DFT results

[r²SCAN] MnNi₉Sb₂ (P4/mmm): 11 component of the elastic stiffness tensor in Voigt notation = 279 GPa, 12 component of the elastic stiffness tensor in Voigt notation = 135 GPa, 13 component of the elastic stiffness tensor in Voigt notation = 142 GPa, 33 component of the elastic stiffness tensor in Voigt notation = 250 GPa, 44 component of the elastic stiffness tensor in Voigt notation = 100 GPa, 66 component of the elastic stiffness tensor in Voigt notation = 99.9 GPa